Boltzmann equation in r²SCAN+rVV10, with Cd's mass set to 200.6 predicts that stannite Cu2CdSiTe4 (#121) (temperature: 300, mass of: Cd, mass: 200.6) has a share of the lattice thermal conductivity that is tunnelling between modes at 300 K by the Boltzmann equation in r2SCAN, with one element's mass changed of 2.06 %, a share of the heat-carrying phonons' scattering that is by four-phonon collisions at 300 K by the Boltzmann equation in r2SCAN, with one element's mass changed of 16.6 %, a free path beyond which half of the heat is carried at 300 K by the Boltzmann equation in r2SCAN, with one element's mass changed of 121.9 nm, a lattice thermal conductivity along a at 300 K by the Boltzmann equation in r2SCAN, with one element's mass changed of 4.35 W/(m K), a lattice thermal conductivity along b at 300 K by the Boltzmann equation in r2SCAN, with one element's mass changed of 4.35 W/(m K) and a lattice thermal conductivity along c at 300 K by the Boltzmann equation in r2SCAN, with one element's mass changed of 3.42 W/(m K). Boltzmann equation in r²SCAN, with Ba's mass set to 6 predicts that BT4 (#59) (temperature: 300, mass of: Ba, mass: 6.0) has a share of the lattice thermal conductivity that is tunnelling between modes at 300 K by the Boltzmann equation in r2SCAN, with one element's mass changed of 25.86 %, a share of the heat-carrying phonons' scattering that is by four-phonon collisions at 300 K by the Boltzmann equation in r2SCAN, with one element's mass changed of 9.0 %, a free path beyond which half of the heat is carried at 300 K by the Boltzmann equation in r2SCAN, with one element's mass changed of 7.9 nm, a lattice thermal conductivity along a at 300 K by the Boltzmann equation in r2SCAN, with one element's mass changed of 4.63 W/(m K), a lattice thermal conductivity along b at 300 K by the Boltzmann equation in r2SCAN, with one element's mass changed of 2.81 W/(m K) and a lattice thermal conductivity along c at 300 K by the Boltzmann equation in r2SCAN, with one element's mass changed of 2.76 W/(m K). Boltzmann equation in r²SCAN, with K's mass set to 200 gives K2ZnS2 (#72) (temperature: 300, mass of: K, mass: 200.0) a share of the lattice thermal conductivity that is tunnelling between modes at 300 K by the Boltzmann equation in r2SCAN, with one element's mass changed of 6.89 %, a share of the heat-carrying phonons' scattering that is by four-phonon collisions at 300 K by the Boltzmann equation in r2SCAN, with one element's mass changed of 16.2 %, a free path beyond which half of the heat is carried at 300 K by the Boltzmann equation in r2SCAN, with one element's mass changed of 25.0 nm, a lattice thermal conductivity along a at 300 K by the Boltzmann equation in r2SCAN, with one element's mass changed of 1.21 W/(m K), a lattice thermal conductivity along b at 300 K by the Boltzmann equation in r2SCAN, with one element's mass changed of 0.97 W/(m K) and a lattice thermal conductivity along c at 300 K by the Boltzmann equation in r2SCAN, with one element's mass changed of 1.85 W/(m K). Boltzmann equation in r²SCAN, with Cd's mass set to 200.6 gives MgCdTe2 (#122) (temperature: 300, mass of: Cd, mass: 200.6) a share of the lattice thermal conductivity that is tunnelling between modes at 300 K by the Boltzmann equation in r2SCAN, with one element's mass changed of 1.93 %, a share of the heat-carrying phonons' scattering that is by four-phonon collisions at 300 K by the Boltzmann equation in r2SCAN, with one element's mass changed of 18.4 %, a free path beyond which half of the heat is carried at 300 K by the Boltzmann equation in r2SCAN, with one element's mass changed of 169.8 nm, a lattice thermal conductivity along a at 300 K by the Boltzmann equation in r2SCAN, with one element's mass changed of 3.45 W/(m K), a lattice thermal conductivity along b at 300 K by the Boltzmann equation in r2SCAN, with one element's mass changed of 3.45 W/(m K) and a lattice thermal conductivity along c at 300 K by the Boltzmann equation in r2SCAN, with one element's mass changed of 3.36 W/(m K). Boltzmann equation in r²SCAN+rVV10, with Sc's mass set to 118 predicts that BiScS3 (#62) (temperature: 300, mass of: Sc, mass: 118.0) has a share of the lattice thermal conductivity that is tunnelling between modes at 300 K by the Boltzmann equation in r2SCAN, with one element's mass changed of 7.16 %, a share of the heat-carrying phonons' scattering that is by four-phonon collisions at 300 K by the Boltzmann equation in r2SCAN, with one element's mass changed of 9.2 %, a free path beyond which half of the heat is carried at 300 K by the Boltzmann equation in r2SCAN, with one element's mass changed of 32.9 nm, a lattice thermal conductivity along a at 300 K by the Boltzmann equation in r2SCAN, with one element's mass changed of 1.49 W/(m K), a lattice thermal conductivity along b at 300 K by the Boltzmann equation in r2SCAN, with one element's mass changed of 4.02 W/(m K) and a lattice thermal conductivity along c at 300 K by the Boltzmann equation in r2SCAN, with one element's mass changed of 1.14 W/(m K). Boltzmann equation in r²SCAN+rVV10, with Rb's mass set to 39.1 predicts that RbGe3As3 (#62) (temperature: 300, mass of: Rb, mass: 39.1) has a share of the lattice thermal conductivity that is tunnelling between modes at 300 K by the Boltzmann equation in r2SCAN, with one element's mass changed of 3.51 %, a share of the heat-carrying phonons' scattering that is by four-phonon collisions at 300 K by the Boltzmann equation in r2SCAN, with one element's mass changed of 8.8 %, a free path beyond which half of the heat is carried at 300 K by the Boltzmann equation in r2SCAN, with one element's mass changed of 22.0 nm, a lattice thermal conductivity along a at 300 K by the Boltzmann equation in r2SCAN, with one element's mass changed of 1.42 W/(m K), a lattice thermal conductivity along b at 300 K by the Boltzmann equation in r2SCAN, with one element's mass changed of 6.43 W/(m K) and a lattice thermal conductivity along c at 300 K by the Boltzmann equation in r2SCAN, with one element's mass changed of 0.49 W/(m K). Boltzmann equation in r²SCAN, with Zn's mass set to 107.7 gives cubic spinel zinc indate (temperature: 300, mass of: Zn, mass: 107.7) a share of the lattice thermal conductivity that is tunnelling between modes at 300 K by the Boltzmann equation in r2SCAN, with one element's mass changed of 3.12 %, a share of the heat-carrying phonons' scattering that is by four-phonon collisions at 300 K by the Boltzmann equation in r2SCAN, with one element's mass changed of 5.3 %, a free path beyond which half of the heat is carried at 300 K by the Boltzmann equation in r2SCAN, with one element's mass changed of 102.7 nm, a lattice thermal conductivity along a at 300 K by the Boltzmann equation in r2SCAN, with one element's mass changed of 15.86 W/(m K), a lattice thermal conductivity along b at 300 K by the Boltzmann equation in r2SCAN, with one element's mass changed of 15.86 W/(m K) and a lattice thermal conductivity along c at 300 K by the Boltzmann equation in r2SCAN, with one element's mass changed of 15.86 W/(m K). Boltzmann equation in r²SCAN, with Al's mass set to 65.4 gives Al2Ge2O7 (#15) (temperature: 300, mass of: Al, mass: 65.4) a share of the lattice thermal conductivity that is tunnelling between modes at 300 K by the Boltzmann equation in r2SCAN, with one element's mass changed of 3.88 %, a share of the heat-carrying phonons' scattering that is by four-phonon collisions at 300 K by the Boltzmann equation in r2SCAN, with one element's mass changed of 9.3 %, a free path beyond which half of the heat is carried at 300 K by the Boltzmann equation in r2SCAN, with one element's mass changed of 105.7 nm, a lattice thermal conductivity along a at 300 K by the Boltzmann equation in r2SCAN, with one element's mass changed of 11.36 W/(m K), a lattice thermal conductivity along b at 300 K by the Boltzmann equation in r2SCAN, with one element's mass changed of 12.20 W/(m K) and a lattice thermal conductivity along c at 300 K by the Boltzmann equation in r2SCAN, with one element's mass changed of 11.52 W/(m K). Boltzmann equation in r²SCAN+rVV10, with Al's mass set to 114.8 gives Al2TeSe4 (#87) (temperature: 300, mass of: Al, mass: 114.8) a share of the lattice thermal conductivity that is tunnelling between modes at 300 K by the Boltzmann equation in r2SCAN, with one element's mass changed of 1.53 %, a share of the heat-carrying phonons' scattering that is by four-phonon collisions at 300 K by the Boltzmann equation in r2SCAN, with one element's mass changed of 6.9 %, a free path beyond which half of the heat is carried at 300 K by the Boltzmann equation in r2SCAN, with one element's mass changed of 59.1 nm, a lattice thermal conductivity along a at 300 K by the Boltzmann equation in r2SCAN, with one element's mass changed of 4.09 W/(m K), a lattice thermal conductivity along b at 300 K by the Boltzmann equation in r2SCAN, with one element's mass changed of 4.09 W/(m K) and a lattice thermal conductivity along c at 300 K by the Boltzmann equation in r2SCAN, with one element's mass changed of 6.55 W/(m K). Boltzmann equation in r²SCAN, with Ga's mass set to 27 gives CuZn2GaS4 (#121) (temperature: 300, mass of: Ga, mass: 27.0) a share of the lattice thermal conductivity that is tunnelling between modes at 300 K by the Boltzmann equation in r2SCAN, with one element's mass changed of 1.16 %, a share of the heat-carrying phonons' scattering that is by four-phonon collisions at 300 K by the Boltzmann equation in r2SCAN, with one element's mass changed of 13.5 %, a free path beyond which half of the heat is carried at 300 K by the Boltzmann equation in r2SCAN, with one element's mass changed of 296.9 nm, a lattice thermal conductivity along a at 300 K by the Boltzmann equation in r2SCAN, with one element's mass changed of 12.77 W/(m K), a lattice thermal conductivity along b at 300 K by the Boltzmann equation in r2SCAN, with one element's mass changed of 12.77 W/(m K) and a lattice thermal conductivity along c at 300 K by the Boltzmann equation in r2SCAN, with one element's mass changed of 13.48 W/(m K). Boltzmann equation in r²SCAN, with Br's mass set to 126.9 predicts that Tb7RhBr12 (#148) (temperature: 300, mass of: Br, mass: 126.9) has a share of the lattice thermal conductivity that is tunnelling between modes at 300 K by the Boltzmann equation in r2SCAN, with one element's mass changed of 18.00 %, a share of the heat-carrying phonons' scattering that is by four-phonon collisions at 300 K by the Boltzmann equation in r2SCAN, with one element's mass changed of 12.0 %, a free path beyond which half of the heat is carried at 300 K by the Boltzmann equation in r2SCAN, with one element's mass changed of 22.1 nm, a lattice thermal conductivity along a at 300 K by the Boltzmann equation in r2SCAN, with one element's mass changed of 0.48 W/(m K), a lattice thermal conductivity along b at 300 K by the Boltzmann equation in r2SCAN, with one element's mass changed of 0.48 W/(m K) and a lattice thermal conductivity along c at 300 K by the Boltzmann equation in r2SCAN, with one element's mass changed of 0.53 W/(m K). Boltzmann equation in r²SCAN, with Mg's mass set to 9 gives MgZn2S3 (#36) (temperature: 300, grain: 20, mass of: Mg, mass: 9.0) a share of the lattice thermal conductivity that is tunnelling between modes at 300 K by the Boltzmann equation in r2SCAN, with one element's mass changed of 0.77 %, a share of the heat-carrying phonons' scattering that is by four-phonon collisions at 300 K by the Boltzmann equation in r2SCAN, with one element's mass changed of 8.6 %, a free path beyond which half of the heat is carried at 300 K by the Boltzmann equation in r2SCAN, with one element's mass changed of 267.6 nm, a lattice thermal conductivity along a at 300 K by the Boltzmann equation in r2SCAN, with one element's mass changed of 13.24 W/(m K), a lattice thermal conductivity along b at 300 K by the Boltzmann equation in r2SCAN, with one element's mass changed of 14.03 W/(m K) and a lattice thermal conductivity along c at 300 K by the Boltzmann equation in r2SCAN, with one element's mass changed of 15.49 W/(m K). Boltzmann equation in r²SCAN, with Ge's mass set to 28.1 predicts that spinel magnesium orthogermanate (temperature: 300, grain: 50, mass of: Ge, mass: 28.1) has a share of the lattice thermal conductivity that is tunnelling between modes at 300 K by the Boltzmann equation in r2SCAN, with one element's mass changed of 2.24 %, a share of the heat-carrying phonons' scattering that is by four-phonon collisions at 300 K by the Boltzmann equation in r2SCAN, with one element's mass changed of 3.6 %, a free path beyond which half of the heat is carried at 300 K by the Boltzmann equation in r2SCAN, with one element's mass changed of 77.1 nm, a lattice thermal conductivity along a at 300 K by the Boltzmann equation in r2SCAN, with one element's mass changed of 42.45 W/(m K), a lattice thermal conductivity along b at 300 K by the Boltzmann equation in r2SCAN, with one element's mass changed of 42.45 W/(m K) and a lattice thermal conductivity along c at 300 K by the Boltzmann equation in r2SCAN, with one element's mass changed of 42.45 W/(m K). Boltzmann equation in r²SCAN, with Te's mass set to 79 gives CuMg2AlTe4 (#121) (temperature: 300, mass of: Te, mass: 79.0) a share of the lattice thermal conductivity that is tunnelling between modes at 300 K by the Boltzmann equation in r2SCAN, with one element's mass changed of 1.39 %, a share of the heat-carrying phonons' scattering that is by four-phonon collisions at 300 K by the Boltzmann equation in r2SCAN, with one element's mass changed of 18.4 %, a free path beyond which half of the heat is carried at 300 K by the Boltzmann equation in r2SCAN, with one element's mass changed of 132.0 nm, a lattice thermal conductivity along a at 300 K by the Boltzmann equation in r2SCAN, with one element's mass changed of 6.76 W/(m K), a lattice thermal conductivity along b at 300 K by the Boltzmann equation in r2SCAN, with one element's mass changed of 6.76 W/(m K) and a lattice thermal conductivity along c at 300 K by the Boltzmann equation in r2SCAN, with one element's mass changed of 6.21 W/(m K).